DFT results

silicon (amorphous, hydrogenated, 10 at.% H, cell formula H12Si108), one CH4 molecule, site of lowest insertion energy in one supercell, nearest atom of the unperturbed glass 2.51 Å from its center, tightest contact H–H 2.25 Å
functional: PBE0-D3(BJ) on r2SCAN+rVV10 geometries
remark: not checked against measurements; a learned potential made the glass
energy of solution from the gas phase (negative if energetically favourable): -0.25 eV

B- and P-doped silica glass with B:P:Si = 3:2:14 (simulated as Si28B6P4O75), one Xe atom, at the minimum-energy site of one simulation cell, centre 2.97 Å from the closest atom of the guest-free glass, closest contact Xe···O = 3.24 Å
functional: r2SCAN on r2SCAN+rVV10 geometries
remark: not checked against measurements; the glass is a bond-switching model
energy of solution from the gas phase (negative if energetically favourable): 0.10 eV

cubic Ni3Si (space group Pm-3m), one C atom captured by the Si monovacancy, C coordinated by 4 Ni, vacancy formation energy included, C from CH4 releasing H2, removed Si referenced to elemental Si
functional: r²SCAN
remark: not checked against measurements
heat of solution without zero-point correction: 5.74 eV
heat of solution with zero-point correction: 5.16 eV

tetragonal Al2Cu (space group I4/mcm), interstitial boron (B_i), lowest-energy site, B coordinated by 5 Al and 2 Cu, B from B2H6 with H2 as by-product
functional: r²SCAN
remark: not checked against measurements
heat of solution without zero-point correction: 1.23 eV
heat of solution with zero-point correction: 0.89 eV

OSG (SiCOH) with two methyl groups per three Si atoms (modeled as Si27C18O45H54), one He atom, at the minimum-energy site of one simulation cell, centre 2.76 Å from the closest atom of the guest-free glass, closest contact He···H = 2.78 Å
functional: PBE0-D3(BJ) on r2SCAN+rVV10 geometries
remark: not checked against measurements; the glass is a bond-switching model
energy of solution from the gas phase (negative if energetically favourable): -0.04 eV

extra Cu atom in ordinary-density amorphous SiO2 built by bond switching, q = 0, average of the lowest-energy sites of the cells
functional: PBEsol on r2SCAN geometries
remark: not checked against measurements; the glass is a bond-switching model
solution energy relative to bulk Cu: 3.79 eV
solution energy referenced to the isolated Cu atom: -0.28 eV

TiSi2 (space group Fddd), Al on Si's site
functional: PBEsol on r2SCAN geometries
remark: not checked against measurements
Al impurity formation energy, referenced to bulk Al and bulk Si: 0.62 eV

hexagonal TaN (space group P-62m), one F atom captured by the N monovacancy, F coordination: 5 Ta, incl. E_f(V_N) vs. elemental N, F source: F2 gas
functional: r²SCAN
remark: not checked against measurements
heat of solution without zero-point correction: 2.39 eV
heat of solution with zero-point correction: 2.41 eV

an extra Be atom in amorphous Al2O3, charge 0, mean over cells' lowest sites
functional: HSE06 on r2SCAN geometries
remark: not checked against measurements; a learned potential made the glass
solution energy referenced to the isolated Be atom: -2.95 eV

SiO2 (amorphous), one HF molecule, at the minimum-energy site of one simulation cell, centre 2.49 Å from the closest atom of the guest-free glass, closest contact H···O = 1.60 Å
functional: rev-vdW-DF2 on r2SCAN+rVV10 geometries
remark: not checked against measurements; a learned potential made the glass
energy of solution from the gas phase (negative if energetically favourable): -0.36 eV

cubic Nb (space group Im-3m), substitutional molybdenum impurity (MoNb)
functional: optB86b-vdW on r2SCAN geometries
remark: not checked against measurements
solution energy of Mo relative to bulk Mo: -0.22 eV

tetragonal Mo2N (space group I41/amd), aluminum on the molybdenum site (AlMo), chemical potentials bounded by the elemental phases or spontaneous vacancy formation, competing compounds not considered
functional: r²SCAN
remark: not checked against measurements; the host's order may not be its lowest; the perfect host can distort, which makes this less sure; may not be converged with the cell's size
solution energy of Al under Mo-rich conditions, relative to bulk Al: -0.95 eV
solution energy of Al under N-rich conditions, relative to bulk Al: -0.97 eV

added Be atom in a-InGaZnO4, net charge +2, Fermi energy at midgap, cell average over ground-state sites
functional: HSE06 on r2SCAN geometries
remark: not checked against measurements; a learned potential made the glass
solution energy referenced to the isolated Be atom: -9.38 eV

an extra Cu atom in hydrogenated amorphous silicon nitride (SiN:H) with 20% H, charge +2, Fermi level at mid-gap, mean over cells' lowest sites
functional: r²SCAN
remark: not checked against measurements; the glass is a bond-switching model; the glass settled further in some cells; the guest binds to a flaw of the glass in some cells
solution energy relative to bulk Cu: 3.78 eV
solution energy referenced to the isolated Cu atom: -0.12 eV

Al3Sc (space group Pm-3m), Mn on Al's site
functional: optB86b-vdW on r2SCAN geometries
remark: not checked against measurements
Mn impurity formation energy, referenced to bulk Mn and bulk Al: 0.58 eV

cubic AlSc (space group Pm-3m), interstitial chlorine (Cl_i), lowest-energy site, Cl coordinated by 2 Al and 4 Sc, Cl from HCl with H2 as by-product
functional: r²SCAN
remark: not checked against measurements
heat of solution without zero-point correction: 1.82 eV
heat of solution with zero-point correction: 1.83 eV